Computed values

| crystal | space group | method | result |
|---|---|---|---|
| Ni5CoFe2 | Pbam, No. 55 | r2SCAN | Fe 3d electron count per atom (filled states) 6.6; band center ε_3d − EF of occupied Fe states -3.56 eV; Co 3d electron count per atom (filled states) 7.8; band center ε_3d − EF of occupied Co states -2.51 eV; Ni 3d electron count per atom (filled states) 8.8; band center ε_3d − EF of occupied Ni states -2.41 eV |
| PtLa4O7 | C2/m, No. 12 | r2SCAN | hole effective mass along [010] 0.68 m_0; mh* along c 4.9 m_0 |
| C5H6N2O2 | Ibam, No. 72 | r2SCAN+rVV10 | C 2p electron count per atom (filled states) 2.5; occupied C 2p band center relative to the valence band maximum -5.45 eV; H 1s electron count per atom (filled states) 0.6; occupied H 1s band center relative to the valence band maximum -5.72 eV; O 2p electron count per atom (filled states) 4.7; occupied O 2p band center relative to the valence band maximum -2.94 eV |
| BiRuSb | P21/c, No. 14 | r2SCAN shifted to the HSE06 gap + spin-orbit coupling | calculated excess of the optical onset over the energy gap 0.32 eV; direct absorption onset at α = 10 μm⁻¹ 0.98 eV; 589 nm absorption coefficient due to k-conserving transitions 34 per μm; photovoltaic efficiency limit of a 0.5 μm film from direct optical transitions 9.8 % |
| HfLi2S3 | C2/m, No. 12 | r2SCAN | average electron effective mass 0.58 m_0 |
| MnF4 | P42/mnm, No. 136 | HSE06 | calculated energy band gap 3.81 eV |
| ScCu2YTe4 | P2/m, No. 10 | r2SCAN+rVV10 | average electron effective mass 0.37 m_0 |
| BaKSbO4 | I4mm, No. 107 | r2SCAN | conduction-band effective mass parallel to the ab plane 0.48 m_0; effective mass of electrons along the crystallographic c axis 0.85 m_0 |